Calculations on an O atom (bonded to 1 In and 2 Zn at 1.87 to 2.06 Å) in reduced-density amorphous InGaZnO4 (ρ = 4.75 g cm⁻³) (defect-free, melt-quenched sample 4) with DFT-r2SCAN (remark: such values missed their lab check; a learned potential made the glass) yield a ¹⁷O QCC (C_Q) of 5.26 MHz and an electric-field-gradient (EFG) asymmetry η of 0.37.
Calculations on an O atom (bonded to 3 In and 1 Zn; 3.23 Å from the defect) at an O vacancy holding two H (charge 0; as two H on metals; the missing O was bonded to 3 In and 1 Ga; nearest metals Ga at 1.8 Å, In at 2.3 Å, In at 2.7 Å, In at 2.7 Å and In at 3.4 Å) in a-InGaZnO (In:Ga:Zn = 3:1:1) with LAK on r2SCAN geometries (remark: such values missed their lab check; a learned potential made the glass) yield a ¹⁷O QCC (C_Q) of 2.31 MHz.
With HSE06 on r2SCAN geometries, we obtain for an O atom (bonded to 2 Ga and 1 Zn; 3.27 Å from the defect) at an O vacancy (charge +2; the missing O was bonded to 2 Ga and 1 Zn; nearest metals Ga at 1.7 Å, Zn at 1.9 Å, Ga at 1.9 Å, Zn at 3.3 Å and In at 3.3 Å) in amorphous In-Ga-Zn oxide (In:Ga:Zn = 1:1:2) (remark: such values missed their lab check; a learned potential made the glass; the structure isn't a minimum in HSE06; includes a lasting rearrangement of the glass) a ¹⁷O QCC (C_Q) of 5.77 MHz.
Calculations on an O atom (bonded to 3 Ga; 3.33 Å from the defect) at an O vacancy holding one H (charge -1; as H on metal; the missing O was bonded to 1 In and 2 Ga; nearest metals Ga at 1.8 Å, In at 2.0 Å, Ga at 2.7 Å, Ga at 3.0 Å and Ga at 3.5 Å) in amorphous ternary oxide containing indium and gallium in a mole ratio of 3 to 1 with LAK on r2SCAN geometries (remark: such values missed their lab check; a learned potential made the glass; it may ionize in a larger cell; metals trap two of the electrons, and in HSE06 such forms are almost never as stable as charge +1) yield a ¹⁷O QCC (C_Q) of 6.22 MHz.
With HSE06 on r2SCAN geometries, we obtain for an O atom (bonded to 3 Ga; 3.43 Å from the defect) at interstitial H (charge +1; as a hydroxyl; nearest metals Ga at 2.3 Å, Ga at 2.4 Å, Ga at 2.4 Å, Ga at 2.8 Å and Ga at 3.0 Å) in Ga2O3 in the amorphous state (remark: such values missed their lab check; a learned potential made the glass) a ¹⁷O QCC (C_Q) of 4.57 MHz.
With HSE06 on r2SCAN geometries, we obtain for an O atom (bonded to 4 In at 2.05 to 2.24 Å) in In2O3 in the amorphous state (defect-free, melt-quenched sample 2) (remark: such values missed their lab check; a learned potential made the glass) a ¹⁷O QCC (C_Q) of -2.09 MHz.
Calculations on an O atom (bonded to 2 In and 2 Zn; 2.61 Å from the defect) at interstitial H (charge -1; as H on metal; nearest metals Zn at 1.7 Å, In at 2.0 Å, Ga at 2.9 Å, Zn at 2.9 Å and Zn at 3.2 Å) in a-InGaZnO (In:Ga:Zn = 3:1:2) with HSE06 on r2SCAN geometries (remark: such values missed their lab check; a learned potential made the glass; usually not the lowest form at this charge) yield a ¹⁷O QCC (C_Q) of -1.18 MHz.
With DFT-r2SCAN, we obtain for an O atom (bonded to 2 In and 1 Ga; to 2 In, 1 Ga and 1 Zn without the defect; 3.49 Å from the defect) at interstitial H (charge -1; as a hydroxyl; nearest metals Ga at 2.3 Å, In at 2.4 Å, In at 2.6 Å, Zn at 2.7 Å and In at 2.7 Å) in a-InGaZnO (In:Ga:Zn = 4:1:1) (remark: such values missed their lab check; a learned potential made the glass; metals trap two of the electrons, and in HSE06 such forms are almost never as stable as charge +1) a ¹⁷O QCC (C_Q) of 4.30 MHz and an electric-field-gradient (EFG) asymmetry η of 0.35.
With LAK on r2SCAN geometries, we obtain for an O atom (bonded to 1 Ga and 2 Zn; 3.42 Å from the defect) at an O vacancy (charge +2; the missing O was bonded to 4 Zn; nearest metals Zn at 2.4 Å, Zn at 2.5 Å, Zn at 2.5 Å, Zn at 2.7 Å and Zn at 3.6 Å) in amorphous ternary oxide containing gallium and zinc in a mole ratio of 1 to 5 (remark: such values missed their lab check; a learned potential made the glass) a ¹⁷O QCC (C_Q) of 4.48 MHz.
With DFT-r2SCAN, we obtain for an O atom (bonded to 1 In, 1 Ga and 1 Zn; 3.55 Å from the defect) at an O vacancy (charge +2; the missing O was bonded to 2 In and 2 Zn; nearest metals Zn at 2.2 Å, Zn at 2.4 Å, In at 2.5 Å, In at 2.7 Å and Ga at 2.9 Å) in a-InGaZnO (In:Ga:Zn = 2:1:1) (remark: such values missed their lab check; a learned potential made the glass; includes a lasting rearrangement of the glass) a ¹⁷O QCC (C_Q) of 5.60 MHz and an electric-field-gradient (EFG) asymmetry η of 0.49.
With DFT-r2SCAN, we obtain for an O atom (bonded to 2 In and 2 Zn; 2.85 Å from the defect) at interstitial H (charge -1; as H on metal; nearest metals Zn at 1.6 Å, Zn at 1.9 Å, In at 2.9 Å, Zn at 3.0 Å and Zn at 3.0 Å) in amorphous In-Zn oxide (In:Zn = 1:3) (remark: such values missed their lab check; a learned potential made the glass; usually not the lowest form at this charge; the sign means little, as η is near 1) a ¹⁷O QCC (C_Q) of -1.85 MHz and an electric-field-gradient (EFG) asymmetry η of 0.93.
With HSE06 on r2SCAN geometries, we obtain for an O atom (bonded to 2 Ga and 2 Zn at 1.84 to 2.08 Å) in amorphous In-Ga-Zn oxide (In:Ga:Zn = 2:1:3) (defect-free, quenched sample 1) (remark: such values missed their lab check; a learned potential made the glass) a ¹⁷O QCC (C_Q) of 2.04 MHz.
With DFT-r2SCAN, we obtain for an O atom (bonded to 1 Ga and 2 Zn at 1.82 to 1.94 Å) in amorphous ternary oxide containing gallium and zinc in a mole ratio of 2 to 1 (defect-free, melt-quenched sample 1) (remark: such values missed their lab check; a learned potential made the glass) a ¹⁷O QCC (C_Q) of 4.46 MHz and an electric-field-gradient (EFG) asymmetry η of 0.51.
Calculations on an O atom (bonded to 2 In and 1 Ga; 2.95 Å from the defect) at an O vacancy (charge 0; the missing O was bonded to 2 In and 1 Ga; nearest metals Ga at 1.5 Å, In at 1.7 Å, In at 2.7 Å, Ga at 3.1 Å and Ga at 3.2 Å) in amorphous ternary oxide containing indium and gallium in a mole ratio of 1 to 1 with HSE06 on r2SCAN geometries (remark: such values missed their lab check; a learned potential made the glass) yield a ¹⁷O QCC (C_Q) of 5.64 MHz.
With HSE06 on r2SCAN geometries, we obtain for an O atom (bonded to 3 Ga; 2.93 Å from the defect) at an O vacancy (charge 0; the missing O was bonded to 2 In and 1 Ga; nearest metals In at 1.8 Å, In at 2.3 Å, Ga at 2.6 Å, Ga at 3.0 Å and Ga at 3.3 Å) in a-InGaZnO (In:Ga:Zn = 3:2:1) (remark: such values missed their lab check; a learned potential made the glass; it may ionize in a larger cell) a ¹⁷O QCC (C_Q) of 4.42 MHz.
Calculations on an O atom (bonded to 2 In and 1 Ga; to 2 In and 2 Ga without the defect; 2.08 Å from the defect) at an O vacancy holding one H (charge -1; as H on metal; the missing O was bonded to 2 In and 1 Ga; nearest metals In at 1.4 Å, In at 1.9 Å, Ga at 2.2 Å, In at 3.4 Å and In at 3.4 Å) in amorphous ternary oxide containing indium and gallium in a mole ratio of 2 to 1 with LAK on r2SCAN geometries (remark: such values missed their lab check; a learned potential made the glass; metals trap two of the electrons, and in HSE06 such forms are almost never as stable as charge +1) yield a ¹⁷O QCC (C_Q) of 4.25 MHz.